Computed values

When In3BP4 in No. 38 is calculated with r²SCAN, the electron effective mass is 0.11 m_e.